## As on Ga's site with added H near the interface of Al2O3 on cation-terminated In0.5Ga0.5As(001), 0.6 Å below interface 1 on the In0.5Ga0.5As side, top Al2O3/cation-terminated In0.5Ga0.5As(001) interface
DFT-HSE06 results
remark: one site in one model
net spin moment of the cell at charge -1: 0.00 μ_B